Simulation summary

| crystal | symmetry | method | result |
|---|---|---|---|
| Sc6O | P-31m | r²SCAN | crystal density 3.24 g/cm3; formation energy with respect to competing phases 17 meV atom⁻¹; cohesive energy (E_coh) 4.76 eV per atom; density of states at the Fermi level 0.78 per eV per atom |
| rhombohedral Sr5Cr5O14 | R-3m | r2SCAN+U | crystal density 5.07 g/cm3; formation energy with respect to competing phases 19 meV atom⁻¹; density of states at the Fermi level 0.39 per eV per atom |